Crystal & Symmetry & Case & Functional & Remark & Result \\
\hline
Mg$_{2}$Zn$_{2}$SeTe$_{3}$ & No. 1 & Cu on the Mg site (next to 1 Se and 3 Te), substitution level 1/12 & HSE06 & - & calculated energy separation between the highest filled and lowest empty states 0.000 eV \\
Mg$_{2}$HfTi$_{3}$O$_{10}$ & No. 8 & vanadium on the Ti site (site 3 of 3), x_V = 11.1% & PBEsol & - & calculated energy separation between the highest filled and lowest empty states 0.534 eV \\
In$_{3}$Al$_{2}$PSb$_{4}$ & No. 8 & - & PBEsol & - & calculated energy separation between the highest filled and lowest empty states 0.178 eV \\
Ba2Sr7 & P-31m & neutral Ba-on-Sr antisite (next to 6 Ba and 6 Sr), 27-atom cell & r2SCAN & - & calculated energy separation between the highest filled and lowest empty states 0.000 eV \\
Y3Sc4InN8 & R3m & - & LDA & - & calculated energy separation between the highest filled and lowest empty states 0.193 eV \\
rhombohedral graphite (C) & - & Cl at a substitutional site, x_Cl = 3.12% & B3PW91 & - & calculated energy separation between the highest filled and lowest empty states 0.000 eV; maximum site-projected spin moment 0.074 μB \\
chalcopyrite-type ZnSiP$_{2}$ & - & Ru on the Zn site, x_Ru = 10% & HSE06 & - & calculated energy separation between the highest filled and lowest empty states 1.030 eV; total spin moment per cell 2 μB; maximum site-projected spin moment 0.998 μB \\
In3Ga4AsSb6 & Cm & S substituting for Sb (site 1 of 6), 1 in 18 & HSE06 & - & calculated energy separation between the highest filled and lowest empty states 0.000 eV \\
RbKSn2Bi2 & P3m1 & Sb substituting for Bi (site 2 of 2), 1 in 8 & rev-vdW-DF2 & - & calculated energy separation between the highest filled and lowest empty states 0.168 eV \\
Ta$_{3}$Nb$_{2}$V$_{2}$N$_{7}$ & No. 156 & Bi on the Ta site (site 3 of 3), x_Bi = 16.7% & r2SCAN+D3(BJ) & - & calculated energy separation between the highest filled and lowest empty states 0.000 eV \\
Al$_{4}$B$_{2}$As$_{3}$Sb$_{3}$ & No. 8 & Se on the As site (next to 1 B), x_Se = 16.7% & AK13 & - & calculated energy separation between the highest filled and lowest empty states 0.000 eV \\
monoclinic Ag$_{2}$CO$_{3}$ & - & Ir on the Ag site, x_Ir = 25% & r2SCAN & - & calculated energy separation between the highest filled and lowest empty states 0.000 eV \\
ordered Cd$_{0.25}$Hg$_{0.75}$Te & No. 115 & Ga on the Hg site (site 2 of 2), substitution level 1/12 & HSE06 & - & calculated energy separation between the highest filled and lowest empty states 0.000 eV \\
In4GaAl2N7 & Cm & neutral In vacancy (site 4 of 4), 28-atom cell & AM05 & - & calculated energy separation between the highest filled and lowest empty states 0.000 eV \\
ordered PbS$_{0.75}$Se$_{0.25}$ & No. 166 & Ga on the Pb site (next to 6 S), substitution level 1/16 & PBEsol & - & calculated energy separation between the highest filled and lowest empty states 0.000 eV \\
Sn$_{4}$S$_{6}$SeTe & No. 8 & neutral missing S atom (site 4 of 4), 24-atom host supercell & r2SCAN & - & calculated energy separation between the highest filled and lowest empty states 0.158 eV \\
Cu2CdSnSTe3 & Cm & P substituting for Te (site 2 of 2), 1 in 12 & BEEF-vdW & - & calculated energy separation between the highest filled and lowest empty states 0.000 eV \\
Sb$_{2}$Se$_{2}$Te & No. 166 & Ru on the Sb site, substitution level 1/14 & LDA & - & calculated energy separation between the highest filled and lowest empty states 0.000 eV \\
artroeite (H$_{2}$PbAlO$_{2}$F$_{3}$) & - & N on the O site (3-fold site), substitution level 1/8 & r2SCAN & - & calculated energy separation between the highest filled and lowest empty states 2.060 eV \\
HgAsP & No. 160 & Sb on the P site, substitution level 1/16 & HSE06 & - & calculated energy separation between the highest filled and lowest empty states 0.128 eV \\
Cs$_{4}$In$_{2}$SeCl$_{9}$ & No. 8 & pair in the far arrangement & HSE06 & - & calculated energy separation between the highest filled and lowest empty states 1.576 eV; total spin moment per cell 2 μB; maximum site-projected spin moment 0.647 μB \\
Ga7AlAs7Sb & R3m & neutral Sb-on-As antisite (site 3 of 7), 48-atom cell & PBEsol & - & calculated energy separation between the highest filled and lowest empty states 0.000 eV \\
wurtzite InSb & No. 186 & Ir on the In site, x_Ir = 25% & HSE06 & - & calculated energy separation between the highest filled and lowest empty states 0.000 eV \\
Cd$_{8}$S$_{4}$SeTe$_{3}$ & No. 1 & neutral missing Cd atom (site 3 of 8), 32-atom host supercell & PBEsol & - & calculated energy separation between the highest filled and lowest empty states 0.000 eV \\
Cd$_{2}$Hg$_{8}$S$_{5}$Se$_{5}$ & No. 8 & Sb on the Se site (site 2 of 5), x_Sb = 10% & HSE06 & - & calculated energy separation between the highest filled and lowest empty states 0.000 eV; total spin moment per cell 1 μB; maximum site-projected spin moment 0.366 μB \\
InGa$_{3}$As$_{2}$Sb$_{2}$ & No. 5 & neutral In antisite on the As site, 32-atom host supercell & HSE06 & - & calculated energy separation between the highest filled and lowest empty states 0.000 eV \\
Ru$_{3}$Sn$_{7}$ & No. 229 & Ag on the Sn site (7-fold site), substitution level 1/28 & r2SCAN & - & calculated energy separation between the highest filled and lowest empty states 0.000 eV \\
Sn$_{5}$Si$_{7}$ & No. 25 & Sb on the Si site (site 3 of 7), substitution level 1/14 & PBEsol & - & calculated energy separation between the highest filled and lowest empty states 0.000 eV \\
InAl4P3Sb2 & R3m & Ga substituting for In, 1 in 4 & vdW-DF2 & - & calculated energy separation between the highest filled and lowest empty states 0.041 eV \\
delafossite AgInO$_{2}$ & - & Mn on the In site, substitution level 1/7 & DD-RSH-CAM & - & calculated energy separation between the highest filled and lowest empty states 2.470 eV; total spin moment per cell 4 μB; maximum site-projected spin moment 3.697 μB \\
RuFeTe₄ & #10 & S(Te) center (3-fold site), 1 in 16 & vdW-DF2 & - & calculated energy separation between the highest filled and lowest empty states 0.065 eV \\
MnTe$_{2}$S$_{6}$ & No. 12 & neutral interstitial Te, 27-atom host supercell & B3LYP & doubtful: the moment doesn't fit the electron count, so bands are partly filled on this k-mesh & calculated energy separation between the highest filled and lowest empty states 0.000 eV; total spin moment per cell 10 μB; maximum site-projected spin moment 3.880 μB \\